At the r²SCAN on r²SCAN+rVV10 geometries level, the reaction Ge-Ge + NH3 → Ge-NH2 + H-Ge of one molecule with one Ge-Ge bond in amorphous GeSe network (at one 2.64 Å bond picked as typical, with the attacked Ge bonded to 2 Se and 1 Ge, and the leaving Ge to 2 Se and 2 Ge at angles of 109°, 111° and 131° to the bond) (remark: the same calculation in r2SCAN+rVV10 missed its lab check on reaction energies; a learned potential made the glass; other bonds change too; includes a lasting rearrangement of the glass) shows a reaction energy (from the free gas and the empty glass, negative if favourable) of 2.17 eV.
According to HSE06 on r²SCAN geometries, 2H-CdS (P6₃mc) with In substituting for 2.78% of the Cd, 5.5×10²⁰ cm⁻³ (periodic array of neutral dopants, at the undoped r2SCAN+rVV10 lattice, no spin-orbit coupling) (remark: not checked against measurements) has a band velocity relative to the undoped band's (corrected for the array's band folding, at the Fermi surface) of 0.98, a spectral weight kept by the unfolded band (at the Fermi surface) of 86 %, a share of the band on In (at the Fermi surface) of 10 % and a share of the band on the replaced atom before doping (at the Fermi surface) of 1.3 %.
According to DFT (r2SCAN), S on P's site at the In core of the perfect 60° dislocation in cubic indium monophosphide (F$\bar{4}$3m) (Burgers vector 1/2⟨110⟩, line along ⟨110⟩, glide plane (111), core structure: glide set, with a 5/7 ring and a single period, one defect per 16.7 Å of line) has a distance from S to its nearest atom (in the bulk, charge +1) of 2.65 Å and a Löwdin charge of S (in the bulk, charge +1) of -0.28 e.
According to harmonic transition-state theory on rev-vdW-DF2, the reaction SiI3N(C(CH3)(NCH(CH3)2))(CH(CH3)2)* → iPr-amd* + SiI3* on Co/Si-terminated CoSi2(110) (iPr-amd: N,N'-diisopropylacetamidinate) (remark: this method missed its lab check on barriers; a lower, chelated state may have been missed) has a log10 of the forward rate constant in s⁻¹ (200 °C) of 0.1, a log10 of the forward rate constant in s⁻¹ (300 °C) of 2.3 and a log10 of the forward rate constant in s⁻¹ (400 °C) of 3.8.
At the rev-vdW-DF2 level, a GaS/PtSSe van der Waals heterostructure with GaS below and PtSSe above, AbbA BcA stacked, PtSSe sequence S-Pt-Se from the bottom (sites lettered from the bottom, anions in capitals, strained to a common lattice) (remark: not checked against measurements) shows an electrostatic potential step (vacuum above minus below) of 457.8 mV, an interlayer shear mode of rigid layers of 18.6 cm-1 and an interlayer breathing mode of rigid layers of 28.8 cm-1.
According to DFT-PBEsol, the band of the antisymmetric Si-C stretch of CH3 bonded to Si (mixed with the rock of CH3 bonded to Si; motion of the slab's own bonds; one mode per cell) on amorphous SiO2 with 4.1 Si-CH3 per nm² (1.5 nm² cell) (remark: not checked against measurements; one small patch, and a learned potential made the glass; rough, from few k-points) has an infrared intensity (per cell, summed over both in-plane directions) of 380 km/mol.
According to r²SCAN on r²SCAN+rVV10 geometries, a surface N atom (bonded to 2 H and Si, and to Ga of the adsorbate; donating 2 H bonds to N; 0.1 Å above the adsorbate-free surface's top heavy atom) beside intact adsorbed GaMe3 on β-Si$_{3}$N$_{4}$(10$\bar{1}$0) (4.5 NH$_{2}$/nm², 4.5 NH/nm²) (coverage 0.76 per nm²) has a Bader charge of N (ground state) of -1.68 e and a Bader charge of N (with the core hole, counting its charge) of -1.50 e.
At the HSE06 on r²SCAN geometries level, an O atom (bonded to 2 Ga and 1 Zn; 3.17 Å from the defect) at an O vacancy (charge 0; the missing O was bonded to 3 Ga; nearest metals Ga at 1.3 Å, Ga at 1.8 Å, Ga at 2.9 Å, Zn at 3.4 Å and Ga at 3.5 Å) in amorphous gallium zinc oxide with an atomic Ga:Zn ratio of 2:1 (remark: such values missed their lab check; a learned potential made the glass; includes a lasting rearrangement of the glass) shows a quadrupole coupling C_Q of ¹⁷O of -3.93 MHz.
At the HSE06-D3(BJ)//r²SCAN+rVV10 level, the reaction Cl* + H* → HCl(g) (recombinative desorption) at two top atoms that face each other across a trough (Ge-Cl and Ge-H) on H/Ge(110) surface, H-covered everywhere but the reaction site (1.36 nm² cell) (remark: not checked against measurements) shows a reaction energy (to the separated products) of 2.46 eV.
According to TASK, a near-interface In vacancy at Al$_{2}$O$_{3}$ on In-terminated InP(001) (6.5 Å into the InP from interface 1, the upper cation-terminated (001) face of InP against Al2O3, at a site bonded to 4 P) (remark: one site in one model; shallow levels aren't counted; the defect moves or rebonds away from this site) has a stable charge with the Fermi level at the VBM of InP of 1 e and a stable charge with the Fermi level at the CBM of InP of -3 e.
According to DFT (r2SCAN), the 11 O atoms (those within 4 Å of the defect) at an O vacancy (charge +2; the missing O was bonded to 2 In, 1 Ga and 1 Zn; nearest metals In at 2.1 Å, Ga at 2.4 Å, In at 2.7 Å, Zn at 2.7 Å and In at 3.5 Å) in amorphous InGaZnO_x (In/Ga/Zn molar ratio 2/1/1) (remark: not checked against measurements; a learned potential made the glass; without the cell's charged background, about 0.2 eV higher per unit of positive charge) has a mean initial-state O 1s binding-energy shift (relative to the same atoms without the defect) of 0.13 eV.
According to harmonic transition-state theory on rev-vdW-DF2, SiHCl$_{3}$* → SiCl$_{3}$* + H* on Br-precovered, Si-terminated Mo$_{3}$Si(110) (7.4 Br/nm²) (1.35 nm² cell) (remark: this method missed its lab check on clean surfaces' barriers; the layer rearranges into a higher form than its reference, and a lower one may exist; DFT didn't follow the whole path; may be too fast, as any rise to the separated fragments isn't counted) has a log10 of the forward rate constant in s⁻¹ (200 °C) of -2.2, a log10 of the forward rate constant in s⁻¹ (300 °C) of 0.2, a log10 of the forward rate constant in s⁻¹ (400 °C) of 1.9 and a log10 of the reaction probability per collision from the gas (300 °C, if the layer doesn't block it) of -13.4.
According to r²SCAN on HSE06 geometries, Be on B's site next to a vacancy of N in BN (F-43m) (charge -1, spin 1/2, about Cs symmetry, nucleus: B with 3 N at 1.54 to 1.62 Å, 2.67 Å from the atom with the most spin, mean of 2 alike) has a quadrupole coupling eQVzz/h of ¹¹B of -0.53 MHz and a net spin on the atom (in its Voronoi cell) of 0.103 electrons.
According to HSE06 on r²SCAN geometries, an O atom (bonded to 2 In and 2 Zn at 1.99 to 2.19 Å) in amorphous indium zinc oxide with an atomic In:Zn ratio of 1:2 (defect-free, quenched sample 3) (remark: such values missed their lab check; a learned potential made the glass) has a quadrupole coupling C_Q of ¹⁷O of -2.95 MHz.
According to r²SCAN+rVV10, a single Sb adatom at a close-packed step of Rh(100) (remark: the program warned about an electronic state; the slab's magnetism may be an artefact) has an energy at the step's foot relative to the terrace of -0.213 eV.
At the DD-RSH-CAM level, interstitial Mo in zinc-blende ZnS (F-43m) (remark: a lower state may be missing; less sure for a partly filled d or f shell; this method missed its lab check) shows a transition level above valence band (+3/+2) of 1.27 eV, a transition level below conduction band (+3/+2) of 2.82 eV, a transition level above valence band (+2/+1) of 2.19 eV, a transition level below conduction band (+2/+1) of 1.90 eV, a transition level above valence band (+1/0) of 3.14 eV and a transition level below conduction band (+1/0) of 0.95 eV.
According to DFT (r2SCAN), a Ga atom (bonded to 4 O; 3.89 Å from the defect) at an O vacancy (charge +2; the missing O was bonded to 2 In and 1 Ga; nearest metals Ga at 2.1 Å, In at 2.2 Å, In at 2.3 Å, In at 3.1 Å and Zn at 3.4 Å) in amorphous InGaZnO_x (In/Ga/Zn molar ratio 3/1/1) (remark: such values missed their lab check; a learned potential made the glass) has a quadrupole coupling C_Q of ⁷¹Ga of -16.5 MHz and a field-gradient asymmetry η of 0.35.
According to HSE06 on r²SCAN geometries, an In atom (neighbours O at 2.04, 2.04, 2.07 and 2.17 Å; nearest metal Ga at 3.10 Å; 4.2 Å from the defect) at an O vacancy holding one H (charge 0; as H on metal; the missing O was bonded to 1 In and 2 Ga; nearest metals Ga at 1.8 Å, In at 2.2 Å, Ga at 2.3 Å, Ga at 3.3 Å and Ga at 3.7 Å) in amorphous indium gallium oxide with an atomic In:Ga ratio of 1:2 (remark: a learned potential made the glass; this form is never the stable one in HSE06) has a net s spin on the atom (in its PAW sphere) of 0.002 electrons, a net p spin on the atom (in its PAW sphere) of 0.001 electrons and a net d spin on the atom (in its PAW sphere) of 0.000 electrons.
According to PBE0-D3(BJ)//ωB97X-D3(BJ), the exchange reaction SiH$_{2}$(CH$_{3}$)$_{2}$(g) + AlH$_{3}$(g) → SiH$_{3}$CH$_{3}$(g) + AlH$_{2}$(CH$_{3}$)(g) (remark: not checked against measurements) has an activation enthalpy at 298 K (from separated reactants, singlet path) of 67.7 kJ/mol.
At the r²SCAN+rVV10 level, Hf$_{0.5}$Zr$_{0.5}$O$_{2}$ in the centrosymmetric, antipolar orthorhombic Pbca structure (clamped to the polar phase's (011) plane at +1% biaxial strain, in its own lowest orientation, one quasi-random Hf16Zr16O64 cell) shows a volume per cation site of 33.73 Å³ and a mean in-plane stress (positive if tensile) of 5.1 GPa.
According to r²SCAN+rVV10, manganese cluster (n = 5) on a bare WC(0001) substrate with an tungsten-terminated surface (lowest flat-lying form) has a shortest Mn-Mn distance within the cluster of 2.69 Å, a shortest distance to a surface W atom of 2.66 Å, a net Bader charge on the cluster of 0.68 e, a net Hirshfeld spin moment on the cluster of 20.4 μB and an adhesion energy against the free cluster frozen in this shape (positive if bound) of 12.40 eV.
At the LC-ωPBE-D3(BJ)/SMD//B3LYP-D4 level, Si-C cleavage by NH$_{2}$O⁻(aq) in Si(OH)F$_{2}$-CH$_{2}$SiH$_{3}$ (cluster model for SiC or SiCO) (3 further explicit waters, etchant at 1 mol/L, associative path) (remark: this method missed its lab check; the change with temperature is unreliable) shows a log10 of the Eyring rate per bond in s⁻¹ (80 °C, 1 mol/L of etchant) of -4.9.
At the DFT (r2SCAN) level, interstitial H in amorphous In-Hf-Zn oxide (In:Hf:Zn = 3:1:2) (mean over sites) (remark: a learned potential made the glass; not checked against measurements; the RPA puts such levels lower in energy) shows a transition level below conduction band (+1/-1, counting only the hydride at -1) of -0.75 eV.
According to PBEsol at r²SCAN's lattice, B on Al's site next to Y on Al's site in wurtzite AlN (P63mc) (charge -1, Cs symmetry, local vibrational mode: the highest of 3, mainly a stretch of N-B) has a harmonic wavenumber of 990 cm-1.
At the r²SCAN+rVV10 level, an O atom (bonded to S) of intact adsorbed SO2 on Ru(0001) with one fcc-bound H atom per top-layer Ru atom (coverage 0.99 per nm²) (remark: a bond of the surface opens) shows a bond length O-S of 1.45 Å and a height above the adsorbate-free surface's top heavy atom of 3.1 Å.
According to LAK on r²SCAN geometries, an O atom (bonded to 2 Ga and 1 Zn; 2.37 Å from the defect) at interstitial H (charge -1; as a hydroxyl; nearest metals Ga at 2.4 Å, Ga at 2.6 Å, Zn at 2.7 Å, Ga at 2.8 Å and In at 3.0 Å) in amorphous InGaZnO_x (In/Ga/Zn molar ratio 1/4/1) (remark: such values missed their lab check; a learned potential made the glass; it may ionize in a larger cell; metals trap two of the electrons, and in HSE06 such forms are almost never as stable as charge +1) has a quadrupole coupling C_Q of ¹⁷O of 4.23 MHz.
At the HSE06 on r²SCAN geometries level, wurtzite CdSe (P63mc) with Al on 2.78% of the Cd sites (4.9×10²⁰ cm⁻³) (periodic array of neutral dopants, at the undoped r2SCAN+rVV10 lattice, no spin-orbit coupling) (remark: not checked against measurements) shows a band velocity relative to the undoped band's (corrected for the array's band folding, at the Fermi surface) of 1, a spectral weight kept by the unfolded band (at the Fermi surface) of 97 %, a share of the band on Al (at the Fermi surface) of 1.5 % and a share of the band on the replaced atom before doping (at the Fermi surface) of 1.3 %.
According to rev-vdW-DF2, an ordered monolayer of the carboxylic acid C5H10O2 (R-COOH → RCOO* + ½ H2, R = butyl) on bare θ-TaN(0001), ending in Ta (5.38 molecules per nm², 2 per cell) (remark: this kind of calculation missed its lab check; such changes were mostly too negative; a carboxylate has bent over, and binds through its carbon too) has a change in work function on coating of -1.70 eV.
According to HSE06-D3(BJ)//r²SCAN+rVV10, the etch step *GaCl2 + *N + HF(g) + H2O(g) → *GaCl2-F + *N-H + H2O(g), where F is shared with Ga (HF splitting its H-F bond over GaCl2 and N, with H2O as the proton's relay) on GaN (0001) slab carrying 0.75 Cl per top Ga (1.05 nm² cell) (remark: not checked against measurements; other bonds change too; the polar slab has an unscreened field; the product isn't quite the equation's) has a reaction energy (from the separated reactants to the separated products) of 0.57 eV, a reaction energy (from the separated reactants to the adsorbed products, before desorption) of -0.41 eV and a desorption energy of the gaseous product of 0.98 eV.
According to DFT (r2SCAN), cubic cadmium(II) telluride (F$\bar{4}$3m) (in compression along [100], other stresses relaxed) has a distance between the Cd-Te neighbours that the load stretches most (at 10% compressive strain) of 2.830 Å, a distance between the Cd-Te neighbours that the load stretches most (at 12% compressive strain) of 2.830 Å, a distance between the Cd-Te neighbours that the load stretches most (at 14% compressive strain) of 2.832 Å, a distance between the Cd-Te neighbours that the load stretches most (at 16% compressive strain) of 2.833 Å, a distance between the Cd-Te neighbours that the load stretches most (at 18% compressive strain) of 2.835 Å and a distance between the Cd-Te neighbours that the load stretches most (at 20% compressive strain) of 2.838 Å.
According to LC-ωPBE-D3(BJ)/SMD//B3LYP-D4, H$_{2}$F$_{3}$⁻ attack in water that cleaves the Si–O bond of Si(OH)$_{3}$-OGe(OH)$_{3}$ (a molecular model of SiGe oxide) (3 further explicit waters, etchant at 1 mol/L, associative path) (remark: this method missed its lab check) has a Gibbs energy barrier at 25 °C (largest rise from the reactants or any minimum reached first) of 46.1 kJ/mol and a log10 of the Eyring rate per bond in s⁻¹ (25 °C, 1 mol/L of etchant) of 4.7.
According to hybrid DFT (HSE06), Hf-site Sc paired with Hf-site Ta in monoclinic hafnium(IV) oxide (P2$_{1}$/c) (charge +1, spin 1/2, about C1 symmetry, nucleus: Hf with 7 O at 2.04 to 2.24 Å, 2.24 Å from the atom with the most spin) (remark: the isotropic part lacks core polarization) has a principal ¹⁷⁷Hf hyperfine value (smallest in size) of -13.1 MHz, a principal ¹⁷⁷Hf hyperfine value (middle in size) of -13.9 MHz and a principal ¹⁷⁷Hf hyperfine value (largest in size) of -15.4 MHz.